First-principles data

Nb₄VRu [Cmmm] by DFT-r2SCAN → reflectance at 589 nm 67.37 %, refractive index at 589 nm 3.058, k at 589 nm 4.585, refractive index at 193 nm 0.985, k at 193 nm 2.869
MnP-type vanadium monosulfide by SCAN → reflectance at 589 nm 51.78 %, refractive index at 589 nm 3.201, k at 589 nm 2.985, refractive index at 193 nm 2.300, k at 193 nm 1.774
SrRuO3 [Imma] by DFT-PBEsol (remark: doubtful: two programs disagree under PBEsol) → reflectance at 589 nm 15.17 %, k at 589 nm 0.787
AgAlS₂ (silver aluminium sulfide) [P3m1], substitutional calcium impurity at the silver site, with 25% calcium by MN15-L → reflectance at 589 nm 13.66 %, refractive index at 589 nm 2.165, k at 589 nm 0.114, refractive index at 193 nm 2.740, k at 193 nm 1.268
In₅CP₃N [Cm] by DFT-PBEsol → reflectance at 589 nm 43.91 %, refractive index at 589 nm 3.938, k at 589 nm 1.924, refractive index at 193 nm 1.384, k at 193 nm 2.002
Ca₂CdSbBr₃ [P4/mmm] by mBEEF → reflectance at 589 nm 19.49 %, refractive index at 589 nm 2.341, k at 589 nm 0.685, refractive index at 193 nm 1.813, k at 193 nm 1.026
HgTe (mercury telluride) [F4̄3m], substitutional antimony impurity at the mercury site, with 6.25% antimony by DFT-r2SCAN (remark: doubtful: the k-mesh, or the interpolation on it, may be too coarse) → reflectance at 589 nm 32.67 %, refractive index at 589 nm 2.937, k at 589 nm 1.396
Ni₃Ag₅Au₄In₄ [P4̄3m] by v2-sregTM → reflectance at 589 nm 58.63 %, refractive index at 589 nm 2.282, k at 589 nm 3.360